Relaxed structures from a DFT study of Mo on Si's site at the C core of the basal 30° Shockley partial in SiC (P63mc)

They can include metastable forms and reference structures, such as a clean host or a free molecule. Learned potentials proposed many of the starting structures, and made any amorphous part.

The defect in the dipole's cell (C448MoSi447), relaxed in r2SCAN:
896
Lattice="19.1785 -20.1684 -0.681 18.2296 20.1684 0.7312 0 0 12.3107" pbc="T T T"
C 19.057 -2.836 0.147
Si 20.821 -2.2 0.124
C 15.407 -0.34 0.053
C 17.267 -17.957 0.196
Si 20.829 -17.331 0.202
C 20.9 -5.354 0.237
Si 19.109 -4.731 0.222
C 24.434 -2.799 0.18
Si 15.499 -2.23 0.178
Si 26.21 -2.136 0.194
C 15.55 -15.436 0.287
C 20.882 -15.44 0.253
Si 19.108 -14.809 0.263
C 19.138 -12.914 0.292
C 24.492 -12.916 0.317
Si 15.583 -12.291 0.325
Si 20.921 -12.288 0.293
C 15.593 -10.407 0.324
C 20.931 -10.397 0.302
Si 17.37 -9.775 0.301
Si 22.712 -9.76 0.323
C 17.365 -7.884 0.281
C 22.707 -7.859 0.315
Si 15.586 -7.268 0.297
Si 20.92 -7.244 0.281
C 15.57 -5.385 0.266
Si 13.791 -4.769 0.309
Si 24.475 -4.695 0.275
C 13.757 -2.883 0.264
C 13.804 -12.906 0.366
Si 26.281 -12.297 0.362
C 10.256 -10.392 0.431
C 26.284 -10.396 0.384
Si 12.037 -9.778 0.377
Si 28.068 -9.764 0.449
C 12.034 -7.897 0.358
Si 10.255 -7.288 0.425
Si 26.285 -7.209 0.391
C 10.25 -5.415 0.441
C 26.282 -5.297 0.357
C 28.066 -7.853 0.476
Si 8.468 -4.804 0.525
Si 29.896 -4.698 0.543
Si 10.222 -2.397 0.498
C 31.674 -5.35 0.598
C 8.457 -2.937 0.592
C 29.941 -2.801 0.604
C 3.221 -2.842 0.68
Si 5 -2.217 0.672
Si 31.754 -2.192 0.692
C 10.117 -0.578 0.65
C 5.075 -0.321 0.767
C 31.88 -0.297 0.84
Si 3.323 0.315 0.787
Si 8.548 0.291 0.812
Si 35.42 0.321 0.844
Si 30.142 0.344 0.912
C 3.419 2.207 0.882
C 8.797 2.159 1.018
C 30.201 2.242 1.026
Si 7.01 2.818 0.959
Si 33.737 2.844 0.964
C 7.069 4.708 1.003
Si 5.286 5.352 0.971
Si 28.479 2.971 1.142
Si 10.684 5.303 1.119
Si 32.015 5.373 1.071
C 10.685 7.215 1.121
C 12.482 4.668 1.233
C 28.489 4.827 1.164
Si 26.708 5.42 1.24
C 26.707 7.298 1.233
Si 12.469 7.854 1.198
Si 28.486 7.904 1.175
C 12.463 9.754 1.212
Si 24.926 10.4 1.232
C 24.93 12.282 1.231
Si 12.473 12.924 1.248
C 24.998 2.253 1.312
Si 12.514 2.762 1.339
C 17.863 4.724 1.346
C 23.181 4.753 1.318
Si 16.074 5.346 1.313
Si 21.403 5.373 1.336
C 16.05 7.243 1.274
C 21.383 7.265 1.306
Si 17.827 7.875 1.298
Si 23.153 7.897 1.284
C 17.817 9.764 1.291
C 23.149 9.777 1.269
Si 14.248 10.389 1.259
Si 19.596 10.399 1.294
C 14.253 12.29 1.282
C 19.604 12.293 1.305
Si 17.828 12.915 1.312
Si 23.16 12.91 1.278
C 17.854 14.805 1.346
C 23.176 14.795 1.313
Si 16.082 15.438 1.343
Si 21.412 15.433 1.348
Si 25.075 0.353 1.433
C 14.325 2.171 1.393
C 19.706 2.215 1.417
Si 17.916 2.834 1.411
Si 23.223 2.865 1.366
C 16.133 17.334 1.406
Si 17.923 17.964 1.426
C 23.345 -0.297 1.519
Si 14.434 0.265 1.544
Si 19.809 0.319 1.522
C 18.001 19.859 1.504
C 12.687 -0.423 1.631
C 18.064 -0.325 1.555
C 19.926 -17.958 1.727
Si 18.162 -17.329 1.744
C 16.403 -2.854 1.718
C 21.734 -2.823 1.686
Si 18.156 -2.214 1.673
Si 23.503 -2.181 1.683
C 18.211 -15.439 1.797
Si 16.443 -14.806 1.826
Si 21.782 -14.809 1.803
C 21.812 -12.911 1.831
Si 18.249 -12.291 1.836
C 18.26 -10.404 1.839
Si 20.038 -9.768 1.838
C 14.702 -7.893 1.846
C 20.033 -7.873 1.822
Si 18.25 -7.256 1.813
C 18.231 -5.369 1.774
C 23.584 -5.333 1.816
Si 16.447 -4.746 1.786
Si 21.785 -4.718 1.77
C 27.208 -2.72 1.814
Si 12.846 -2.273 1.806
C 16.469 -12.915 1.856
Si 12.923 -12.278 1.915
Si 23.599 -12.288 1.854
C 12.928 -10.402 1.908
C 23.607 -10.392 1.869
Si 14.705 -9.779 1.867
Si 25.391 -9.755 1.914
C 25.388 -7.844 1.919
Si 12.922 -7.283 1.886
Si 23.598 -7.228 1.859
C 12.911 -5.407 1.87
Si 27.192 -4.653 1.902
Si 9.364 -9.777 1.98
C 9.362 -7.902 1.97
Si 7.587 -7.284 2.037
Si 28.966 -7.222 2.033
Si 11.132 -4.807 1.979
C 11.104 -2.926 2.025
C 7.591 -5.412 2.07
C 28.977 -5.317 2.051
Si 5.833 -4.753 2.125
Si 29.053 -2.159 2.144
Si 32.582 -4.722 2.162
C 5.857 -2.86 2.194
C 32.633 -2.825 2.23
Si 7.631 -2.257 2.167
Si 2.347 -2.207 2.23
Si 34.432 -2.201 2.272
C 7.691 -0.356 2.314
C 2.418 -0.311 2.308
Si 0.664 0.32 2.325
Si 5.953 0.3 2.337
Si 27.636 0.55 2.346
C 34.52 -0.306 2.371
Si 32.762 0.329 2.406
Si 4.322 2.833 2.444
C 29.274 -0.293 2.456
C 6.094 2.191 2.465
C 32.843 2.218 2.498
C 4.38 4.724 2.495
Si 9.764 2.737 2.628
Si 31.091 2.86 2.567
C 9.782 4.653 2.627
C 31.123 4.749 2.616
Si 7.99 5.319 2.564
C 8.003 7.229 2.585
C 27.619 2.369 2.705
Si 29.368 5.418 2.695
C 13.371 7.225 2.748
C 29.375 7.294 2.706
Si 9.789 7.854 2.651
C 9.785 9.758 2.677
Si 11.568 10.394 2.742
Si 25.851 2.918 2.822
C 15.186 4.705 2.848
C 25.826 4.791 2.797
Si 13.39 5.32 2.781
Si 24.053 5.397 2.842
C 18.72 7.254 2.843
C 24.041 7.282 2.821
Si 15.152 7.863 2.801
Si 20.493 7.884 2.843
Si 25.816 7.903 2.779
C 15.142 9.756 2.803
C 20.485 9.771 2.831
C 25.814 9.777 2.764
Si 16.925 10.393 2.828
Si 22.262 10.403 2.814
C 11.569 12.301 2.771
C 16.932 12.29 2.845
C 22.269 12.292 2.82
Si 15.153 12.915 2.832
Si 20.496 12.915 2.846
C 11.592 2.116 2.862
C 22.357 2.23 2.924
Si 15.233 2.811 2.924
Si 20.577 2.847 2.942
C 20.526 4.736 2.886
Si 18.744 5.36 2.879
C 15.179 14.807 2.866
C 20.518 14.802 2.881
Si 18.75 15.436 2.896
C 26.055 -0.247 2.987
Si 22.449 0.335 3.038
C 17.035 2.202 2.956
C 18.795 17.33 2.955
C 15.407 -0.342 3.096
C 20.704 -0.312 3.08
Si 17.15 0.305 3.065
C 19.057 -2.837 3.227
Si 15.5 -2.231 3.244
Si 20.819 -2.2 3.204
Si 11.777 0.214 3.212
C 17.266 -17.957 3.274
Si 20.825 -17.329 3.281
C 20.88 -15.439 3.332
Si 19.107 -14.808 3.341
C 15.574 -5.388 3.342
C 20.9 -5.354 3.316
Si 19.109 -4.731 3.301
C 13.762 -2.894 3.33
C 24.45 -2.786 3.256
Si 26.238 -2.117 3.277
C 15.55 -15.435 3.365
C 13.805 -12.906 3.443
C 19.137 -12.913 3.37
C 24.495 -12.919 3.393
Si 15.584 -12.291 3.403
Si 20.921 -12.288 3.371
C 15.594 -10.409 3.401
C 20.931 -10.397 3.38
Si 17.37 -9.776 3.379
Si 22.712 -9.761 3.402
C 12.034 -7.903 3.437
C 17.367 -7.885 3.359
C 22.706 -7.861 3.394
Si 15.588 -7.27 3.374
Si 20.919 -7.244 3.36
C 26.284 -5.298 3.433
Si 13.795 -4.777 3.385
Si 24.481 -4.688 3.352
C 10.255 -10.393 3.511
C 26.286 -10.399 3.461
Si 12.037 -9.781 3.455
Si 28.069 -9.765 3.526
Si 10.251 -7.302 3.5
Si 26.285 -7.209 3.467
C 10.246 -5.439 3.517
C 28.067 -7.853 3.553
Si 8.476 -4.799 3.604
Si 29.895 -4.699 3.626
Si 10.233 -2.342 3.622
C 31.673 -5.35 3.676
C 8.471 -2.923 3.674
C 29.937 -2.803 3.694
Si 4.986 -2.219 3.75
C 3.212 -2.845 3.757
Si 31.749 -2.187 3.777
C 5.042 -0.323 3.843
C 31.86 -0.294 3.936
Si 3.304 0.316 3.864
Si 8.569 0.258 3.888
Si 35.421 0.321 3.922
Si 30.102 0.352 4.007
C 3.413 2.208 3.962
Si 7.023 2.808 4.035
Si 33.737 2.845 4.042
Si 5.291 5.349 4.048
C 10.205 -0.52 4.136
C 8.802 2.139 4.096
C 30.204 2.24 4.111
C 7.074 4.701 4.08
Si 32.016 5.373 4.148
Si 7.107 7.866 4.12
Si 28.473 2.927 4.229
C 28.484 4.802 4.245
Si 10.696 5.3 4.192
C 10.688 7.214 4.197
C 12.498 4.682 4.308
Si 26.71 5.415 4.318
C 26.707 7.294 4.311
Si 12.471 7.852 4.274
Si 28.485 7.904 4.253
C 12.464 9.753 4.288
C 23.148 9.776 4.347
Si 14.248 10.389 4.336
Si 24.925 10.398 4.312
C 24.928 12.278 4.314
Si 12.473 12.923 4.325
C 24.998 2.262 4.387
Si 12.535 2.784 4.392
Si 23.224 2.866 4.441
C 17.863 4.723 4.423
C 23.181 4.754 4.395
Si 16.074 5.344 4.388
Si 21.403 5.373 4.413
C 16.05 7.242 4.351
C 21.382 7.265 4.384
Si 17.826 7.874 4.375
Si 23.152 7.896 4.361
C 17.817 9.764 4.369
Si 19.596 10.399 4.372
C 14.253 12.29 4.36
C 19.604 12.292 4.384
Si 17.828 12.915 4.39
Si 23.158 12.908 4.357
C 17.854 14.804 4.424
C 23.172 14.791 4.392
Si 16.082 15.438 4.421
Si 21.408 15.431 4.426
Si 25.114 0.37 4.494
C 14.356 2.184 4.469
C 19.705 2.215 4.495
Si 17.916 2.833 4.487
C 16.133 17.333 4.483
Si 17.922 17.964 4.505
C 18.051 -0.323 4.632
C 23.365 -0.288 4.58
Si 14.539 0.287 4.62
Si 19.802 0.319 4.599
C 18.001 19.859 4.585
C 12.847 -0.379 4.685
C 19.926 -17.959 4.807
Si 18.162 -17.329 4.823
Si 21.787 -4.716 4.846
C 16.396 -2.85 4.795
C 21.738 -2.82 4.762
Si 18.152 -2.212 4.75
Si 23.508 -2.173 4.756
C 18.211 -15.44 4.875
Si 16.442 -14.807 4.905
Si 21.783 -14.809 4.88
C 16.468 -12.914 4.935
C 21.814 -12.912 4.908
Si 18.249 -12.291 4.914
Si 23.602 -12.29 4.931
C 18.259 -10.404 4.918
C 23.608 -10.394 4.947
Si 14.708 -9.782 4.945
Si 20.038 -9.768 4.916
C 14.708 -7.9 4.923
C 20.032 -7.873 4.9
Si 18.249 -7.256 4.892
Si 23.598 -7.228 4.935
C 12.932 -5.431 4.945
C 18.229 -5.368 4.853
C 23.585 -5.334 4.89
Si 16.445 -4.744 4.864
C 27.199 -2.73 4.895
Si 12.882 -2.273 4.864
Si 12.923 -12.278 4.993
C 12.929 -10.401 4.987
Si 25.392 -9.756 4.991
C 25.389 -7.845 4.996
Si 12.932 -7.295 4.963
Si 11.159 -4.847 5.034
Si 27.19 -4.656 4.98
C 11.174 -3.017 5.043
Si 9.364 -9.775 5.061
C 9.363 -7.899 5.054
Si 7.589 -7.279 5.115
Si 28.965 -7.224 5.11
C 7.591 -5.406 5.146
C 28.974 -5.321 5.129
Si 5.83 -4.755 5.202
Si 32.584 -4.723 5.238
Si 7.605 -2.251 5.232
Si 29.023 -2.147 5.223
C 5.844 -2.867 5.267
C 32.638 -2.828 5.306
Si 2.35 -2.208 5.312
Si 34.434 -2.201 5.349
C 7.609 -0.358 5.347
C 2.423 -0.312 5.396
C 34.527 -0.307 5.447
Si 0.666 0.319 5.409
Si 5.921 0.304 5.402
C 29.162 -0.263 5.517
Si 32.773 0.33 5.475
C 6.094 2.192 5.54
Si 4.325 2.835 5.521
C 32.847 2.22 5.576
Si 31.095 2.863 5.642
C 4.382 4.724 5.571
Si 7.999 5.314 5.638
Si 9.798 2.74 5.685
C 9.794 4.655 5.699
C 31.125 4.75 5.693
C 8.005 7.226 5.663
Si 9.79 7.853 5.728
C 27.59 2.373 5.778
Si 29.37 5.42 5.765
C 13.372 7.23 5.826
C 29.376 7.295 5.781
C 9.786 9.758 5.754
C 25.814 9.777 5.843
Si 11.569 10.394 5.819
C 11.569 12.301 5.848
C 10.25 -0.516 5.902
C 11.641 2.153 5.921
Si 25.836 2.929 5.897
C 15.189 4.712 5.929
C 25.82 4.798 5.877
Si 13.393 5.328 5.857
Si 24.049 5.4 5.92
C 18.72 7.254 5.921
C 24.04 7.284 5.898
Si 15.153 7.864 5.879
Si 20.493 7.884 5.921
Si 25.816 7.903 5.856
C 15.143 9.758 5.88
C 20.485 9.77 5.909
Si 16.925 10.393 5.905
Si 22.262 10.403 5.892
C 16.932 12.29 5.923
C 22.269 12.292 5.9
Si 15.154 12.915 5.909
Si 20.496 12.915 5.925
C 15.18 14.806 5.943
C 25.949 -0.284 6.043
C 17.041 2.205 6.038
C 22.36 2.23 6.001
Si 15.242 2.821 6.003
Si 20.578 2.847 6.02
C 20.527 4.735 5.963
Si 18.744 5.359 5.956
C 20.518 14.803 5.961
Si 18.75 15.436 5.975
C 18.796 17.331 6.035
Si 11.886 0.262 6.135
Si 22.46 0.336 6.106
Si 27.59 0.554 6.14
C 15.416 -0.336 6.197
C 20.711 -0.311 6.154
Si 17.158 0.308 6.158
C 19.058 -2.835 6.303
C 24.434 -2.799 6.335
Si 15.504 -2.225 6.328
Si 20.822 -2.199 6.279
Si 26.21 -2.136 6.349
C 17.266 -17.958 6.353
Si 20.83 -17.331 6.358
C 15.549 -15.436 6.444
C 20.882 -15.441 6.409
Si 19.109 -14.809 6.418
C 19.138 -12.914 6.448
Si 20.922 -12.289 6.448
C 17.365 -7.883 6.438
Si 20.92 -7.244 6.437
C 15.57 -5.382 6.421
C 20.9 -5.354 6.393
Si 19.11 -4.73 6.378
Si 24.475 -4.695 6.43
C 13.758 -2.874 6.411
C 13.804 -12.906 6.522
C 24.499 -12.924 6.471
Si 15.583 -12.291 6.482
C 15.593 -10.407 6.481
C 20.931 -10.398 6.458
C 26.286 -10.4 6.538
Si 12.036 -9.778 6.534
Si 17.369 -9.775 6.457
Si 22.712 -9.76 6.478
C 12.033 -7.899 6.514
C 22.707 -7.86 6.471
Si 15.586 -7.266 6.452
Si 26.285 -7.209 6.546
C 26.282 -5.298 6.512
Si 13.79 -4.765 6.461
Si 10.263 -2.317 6.512
C 10.256 -10.393 6.589
Si 28.069 -9.765 6.604
C 28.067 -7.853 6.631
Si 10.255 -7.287 6.583
C 10.253 -5.416 6.593
Si 8.485 -4.781 6.671
Si 29.896 -4.698 6.699
C 8.496 -2.902 6.72
C 31.674 -5.35 6.753
C 3.222 -2.842 6.838
C 29.941 -2.801 6.759
Si 5.002 -2.218 6.831
Si 31.754 -2.192 6.848
Si 8.677 0.247 6.782
C 5.072 -0.324 6.937
C 31.88 -0.297 6.996
Si 3.323 0.314 6.953
Si 35.418 0.321 7.002
C 3.42 2.205 7.04
Si 30.142 0.344 7.067
Si 7.049 2.791 7.102
Si 33.736 2.844 7.12
Si 5.299 5.341 7.123
C 8.851 2.119 7.15
C 30.201 2.242 7.182
C 7.087 4.689 7.154
Si 32.015 5.373 7.227
Si 7.108 7.864 7.196
Si 28.479 2.971 7.297
C 28.489 4.827 7.319
Si 10.697 5.302 7.269
C 10.688 7.216 7.275
Si 28.486 7.903 7.331
C 12.5 4.693 7.388
Si 26.708 5.42 7.396
C 16.05 7.245 7.43
C 26.707 7.297 7.389
Si 12.471 7.856 7.351
Si 23.153 7.897 7.44
C 12.464 9.755 7.366
C 17.817 9.765 7.446
C 23.149 9.777 7.426
Si 14.249 10.39 7.413
Si 19.596 10.399 7.45
Si 24.927 10.401 7.391
C 14.253 12.291 7.438
C 24.93 12.283 7.393
Si 12.473 12.923 7.403
Si 23.16 12.911 7.437
C 14.354 2.192 7.547
C 24.998 2.253 7.468
Si 12.539 2.799 7.462
Si 23.223 2.865 7.522
C 17.864 4.725 7.502
C 23.181 4.753 7.474
Si 16.075 5.348 7.468
Si 21.403 5.373 7.492
C 21.382 7.265 7.462
Si 17.827 7.875 7.453
C 19.604 12.293 7.462
Si 17.828 12.915 7.468
C 17.853 14.805 7.503
C 23.177 14.794 7.474
Si 16.082 15.438 7.499
Si 21.412 15.433 7.506
Si 25.074 0.353 7.588
C 19.707 2.216 7.573
Si 17.918 2.835 7.567
C 16.132 17.333 7.562
Si 17.922 17.964 7.584
C 12.731 -0.354 7.734
C 18.065 -0.323 7.71
C 23.344 -0.297 7.675
Si 14.489 0.297 7.701
Si 19.811 0.32 7.677
C 17.999 19.859 7.666
C 21.733 -2.822 7.842
Si 18.156 -2.212 7.828
Si 23.503 -2.181 7.839
C 19.929 -17.959 7.884
Si 18.164 -17.329 7.9
C 18.23 -5.367 7.93
Si 16.446 -4.743 7.941
Si 21.785 -4.717 7.925
C 16.401 -2.85 7.873
Si 12.852 -2.24 7.937
C 18.212 -15.44 7.952
Si 16.443 -14.807 7.982
Si 21.787 -14.813 7.956
C 16.469 -12.915 8.012
C 21.815 -12.915 7.985
Si 18.25 -12.291 7.991
Si 23.602 -12.29 8.006
C 18.26 -10.404 7.995
C 23.608 -10.393 8.023
Si 14.703 -9.775 8.023
Si 20.038 -9.768 7.993
C 14.697 -7.886 8.001
C 20.032 -7.872 7.978
Si 12.916 -7.271 8.038
Si 18.25 -7.255 7.969
Si 23.598 -7.228 8.014
C 12.901 -5.389 8.018
C 23.584 -5.333 7.971
C 27.208 -2.72 7.969
Si 12.923 -12.277 8.072
C 12.927 -10.4 8.065
Si 9.365 -9.771 8.138
Si 25.391 -9.755 8.067
C 9.365 -7.893 8.13
C 25.388 -7.845 8.073
Si 11.126 -4.753 8.108
Si 27.192 -4.653 8.057
C 11.092 -2.836 8.117
Si 7.593 -7.269 8.192
Si 28.966 -7.222 8.188
C 7.606 -5.39 8.223
C 28.976 -5.317 8.206
Si 5.845 -4.744 8.278
Si 32.582 -4.722 8.317
C 5.887 -2.851 8.343
Si 7.678 -2.244 8.304
Si 29.052 -2.159 8.299
C 32.632 -2.825 8.386
Si 2.353 -2.207 8.389
Si 34.431 -2.201 8.428
C 7.835 -0.354 8.396
C 2.426 -0.312 8.472
C 34.519 -0.307 8.528
Si 0.669 0.319 8.486
Si 6.037 0.292 8.461
Si 27.635 0.55 8.501
C 29.274 -0.293 8.611
Si 32.761 0.329 8.562
C 6.122 2.182 8.609
Si 4.34 2.823 8.593
C 4.389 4.716 8.646
C 32.843 2.218 8.654
Si 31.09 2.86 8.723
Si 7.997 5.315 8.715
C 8.005 7.227 8.74
Si 9.791 2.732 8.763
C 9.791 4.652 8.775
C 31.123 4.749 8.772
Si 9.789 7.856 8.804
C 9.785 9.759 8.832
C 27.619 2.369 8.86
Si 13.394 5.339 8.932
Si 29.368 5.418 8.851
C 13.373 7.237 8.905
C 29.375 7.295 8.862
Si 25.817 7.904 8.935
C 25.816 9.779 8.92
Si 11.569 10.394 8.897
C 11.57 12.301 8.926
C 11.639 2.155 8.989
Si 25.851 2.918 8.978
C 15.187 4.714 9.008
C 20.526 4.736 9.042
C 25.826 4.791 8.952
Si 18.743 5.36 9.036
Si 24.053 5.398 8.997
C 18.719 7.255 8.999
C 24.042 7.283 8.976
Si 15.154 7.867 8.957
Si 20.492 7.885 8.999
C 15.144 9.76 8.958
C 20.485 9.771 8.987
Si 16.925 10.394 8.983
Si 22.262 10.404 8.97
C 16.932 12.291 9.001
C 22.268 12.293 8.977
Si 15.153 12.915 8.987
Si 20.496 12.916 9.003
C 15.179 14.807 9.021
C 20.519 14.803 9.038
C 26.055 -0.247 9.142
C 17.038 2.205 9.116
C 22.356 2.23 9.08
Si 15.239 2.822 9.083
Si 20.576 2.847 9.099
Si 18.751 15.437 9.052
C 18.798 17.331 9.112
C 20.703 -0.312 9.237
Si 17.157 0.308 9.225
Si 22.448 0.335 9.194
C 15.414 -0.335 9.255
Si 11.876 0.26 9.274
C 17.267 -17.957 9.429
Si 20.834 -17.333 9.434
C 19.055 -2.835 9.383
C 24.45 -2.786 9.412
Si 15.498 -2.228 9.398
Si 20.818 -2.199 9.359
Si 26.237 -2.117 9.433
C 15.55 -15.436 9.52
C 20.885 -15.442 9.486
Si 19.11 -14.81 9.495
C 19.139 -12.915 9.525
C 24.494 -12.918 9.548
Si 20.922 -12.289 9.525
C 20.931 -10.398 9.535
Si 17.369 -9.775 9.534
C 17.365 -7.883 9.514
C 22.706 -7.861 9.548
Si 15.586 -7.267 9.529
Si 20.919 -7.244 9.515
C 15.57 -5.385 9.496
C 20.899 -5.354 9.472
Si 13.791 -4.769 9.531
Si 19.108 -4.73 9.457
Si 24.481 -4.688 9.507
C 13.755 -2.891 9.467
C 13.805 -12.905 9.599
Si 15.584 -12.29 9.558
Si 26.282 -12.298 9.59
C 15.592 -10.406 9.556
C 26.285 -10.397 9.615
Si 12.036 -9.774 9.61
Si 22.712 -9.761 9.555
C 12.034 -7.892 9.591
Si 26.285 -7.208 9.622
C 26.284 -5.297 9.588
C 10.257 -10.389 9.666
Si 28.069 -9.764 9.681
C 28.067 -7.853 9.708
Si 10.258 -7.275 9.652
C 10.259 -5.397 9.665
C 31.673 -5.351 9.831
Si 8.493 -4.766 9.76
Si 29.894 -4.699 9.781
C 8.51 -2.88 9.831
C 29.937 -2.803 9.849
Si 10.275 -2.249 9.76
C 3.23 -2.84 9.91
Si 5.014 -2.217 9.899
Si 31.748 -2.187 9.932
C 5.108 -0.322 9.983
Si 3.342 0.313 10.012
Si 8.682 0.276 10.035
C 10.375 -0.408 10.07
C 31.859 -0.294 10.092
Si 35.421 0.321 10.078
C 3.428 2.204 10.113
Si 30.101 0.352 10.162
C 8.809 2.164 10.239
Si 7.028 2.811 10.18
Si 33.737 2.845 10.197
C 7.073 4.704 10.232
Si 5.291 5.349 10.2
C 30.203 2.24 10.266
Si 10.687 5.31 10.344
Si 32.016 5.373 10.304
Si 28.473 2.928 10.384
C 28.484 4.803 10.401
C 10.685 7.22 10.352
Si 12.47 7.855 10.431
Si 28.486 7.907 10.408
C 12.464 9.755 10.445
C 24.998 2.262 10.542
Si 12.534 2.823 10.508
C 12.495 4.706 10.461
Si 16.073 5.347 10.548
Si 26.711 5.415 10.474
C 16.049 7.244 10.509
C 21.383 7.265 10.539
C 26.708 7.295 10.466
Si 17.826 7.875 10.532
Si 23.153 7.898 10.517
C 17.817 9.765 10.524
C 23.15 9.778 10.502
Si 14.248 10.39 10.492
Si 19.596 10.399 10.527
Si 24.927 10.402 10.465
C 14.253 12.291 10.515
C 19.604 12.293 10.539
C 24.93 12.284 10.465
Si 12.472 12.924 10.481
Si 17.828 12.915 10.546
Si 23.161 12.913 10.511
C 23.179 14.798 10.545
Si 25.114 0.37 10.649
C 14.345 2.19 10.629
Si 17.914 2.834 10.648
Si 23.224 2.866 10.597
C 17.861 4.724 10.581
C 23.181 4.755 10.551
Si 21.403 5.373 10.569
C 17.854 14.805 10.58
Si 16.082 15.438 10.576
Si 21.415 15.435 10.581
C 16.134 17.333 10.639
C 23.365 -0.288 10.735
C 19.703 2.215 10.653
Si 17.923 17.964 10.66
C 18.002 19.859 10.74
C 12.885 -0.433 10.755
C 18.048 -0.322 10.793
Si 14.542 0.287 10.795
Si 19.801 0.319 10.757
C 21.737 -2.82 10.917
Si 18.148 -2.212 10.907
Si 23.508 -2.173 10.911
C 19.93 -17.96 10.959
Si 18.164 -17.33 10.976
C 18.212 -15.441 11.029
Si 21.784 -14.81 11.035
Si 18.248 -7.255 11.046
C 18.227 -5.367 11.008
C 23.585 -5.333 11.045
Si 16.442 -4.744 11.019
Si 21.786 -4.716 11.002
C 16.391 -2.849 10.951
C 27.199 -2.73 11.05
Si 12.891 -2.28 11.021
Si 16.443 -14.807 11.059
C 16.469 -12.914 11.089
C 21.813 -12.912 11.063
Si 12.923 -12.276 11.148
Si 18.249 -12.291 11.069
Si 23.6 -12.288 11.085
C 12.928 -10.399 11.141
C 18.259 -10.404 11.072
C 23.608 -10.392 11.102
Si 14.706 -9.778 11.1
Si 20.038 -9.768 11.07
Si 25.391 -9.755 11.145
C 14.704 -7.893 11.079
C 20.031 -7.873 11.055
Si 12.926 -7.282 11.118
Si 23.598 -7.228 11.09
C 12.922 -5.409 11.099
Si 27.19 -4.656 11.135
Si 9.366 -9.769 11.213
C 9.367 -7.888 11.203
C 25.388 -7.844 11.151
Si 11.149 -4.805 11.197
C 11.148 -2.942 11.239
Si 7.59 -7.275 11.264
Si 28.965 -7.223 11.266
C 7.596 -5.401 11.293
C 28.974 -5.32 11.285
Si 5.837 -4.748 11.355
Si 32.584 -4.723 11.394
C 5.864 -2.857 11.422
Si 7.636 -2.242 11.395
Si 29.023 -2.147 11.378
C 32.638 -2.828 11.461
Si 2.357 -2.207 11.462
Si 34.434 -2.201 11.503
C 2.438 -0.311 11.539
C 7.708 -0.344 11.523
C 34.526 -0.307 11.602
Si 0.674 0.318 11.558
Si 5.974 0.303 11.554
Si 32.773 0.33 11.63
C 29.162 -0.263 11.672
C 6.103 2.194 11.691
C 32.847 2.22 11.731
Si 4.33 2.832 11.673
C 4.383 4.724 11.726
Si 9.702 2.8 11.835
Si 31.095 2.863 11.797
C 31.125 4.751 11.848
Si 7.975 5.338 11.794
C 7.996 7.24 11.819
C 27.59 2.373 11.933
C 9.762 4.691 11.856
Si 29.37 5.42 11.919
C 29.376 7.296 11.935
Si 9.787 7.856 11.884
C 9.785 9.759 11.911
C 11.539 2.26 12.031
C 25.82 4.798 12.031
Si 13.388 5.324 12.018
C 13.37 7.228 11.986
Si 15.151 7.864 12.036
Si 25.817 7.905 12.011
C 15.142 9.757 12.036
C 25.816 9.78 11.996
Si 11.568 10.394 11.975
Si 22.262 10.404 12.046
C 11.569 12.301 12.004
Mo 11.476 0.277 12.096
Si 25.837 2.929 12.053
C 15.183 4.709 12.088
C 20.527 4.736 12.119
Si 18.745 5.36 12.113
Si 24.05 5.401 12.075
C 18.72 7.255 12.077
C 24.041 7.285 12.053
Si 20.493 7.885 12.076
C 20.486 9.771 12.064
Si 16.925 10.393 12.061
C 16.932 12.29 12.078
C 22.269 12.294 12.052
Si 15.153 12.915 12.065
Si 20.497 12.917 12.079
C 15.18 14.806 12.099
C 20.52 14.804 12.113
Si 18.752 15.437 12.129
C 25.949 -0.284 12.198
C 17.03 2.204 12.197
C 22.36 2.23 12.157
Si 15.228 2.817 12.166
Si 20.578 2.847 12.176
C 18.8 17.332 12.188
C 20.711 -0.312 12.31
Si 17.15 0.307 12.321
Si 22.459 0.336 12.262
Si 27.59 0.554 12.296
